First-principles data

| compound | symmetry | system | functional | remark | isotropic ¹⁷⁷Hf hyperfine coupling a [MHz] | axial ¹⁷⁷Hf hyperfine coupling b (A∥ = a + 2b) [MHz] |
|---|---|---|---|---|---|---|
| ferroelectric orthorhombic HfO2 | - | interstitial H adjacent to O-site F (H_i–F_O), charge -1, spin 1/2, on the O site with 3 Hf at a mean 2.10 Å, about C1 symmetry, nucleus: Hf with 7 O at 2.03 to 2.26 Å, 5.88 Å from the atom with the most spin | r2SCAN on HSE06 geometries | hardly checked against measurements for such a metal; this charge is never the stable one; the electron may be partly the host's own; the orbital term is left out, and may be large; the isotropic part lacks core polarization | 23.0 | 0.41 |
| ordered Hf0.5Zr0.5O2 | Pc, #7 | O vacancy adjacent to Zr-site Y (V_O–Y_Zr), polar orthorhombic phase, Hf and Zr in alternate (001) planes, charge 0, spin 1/2, on the O site with 1 Hf and 2 Zr at a mean 2.11 Å, about C1 symmetry, nucleus: Hf with 6 O at 2.03 to 2.20 Å, with the most spin | DD-PBE0 on HSE06 geometries | the isotropic part lacks core polarization | 134 | 10.4 |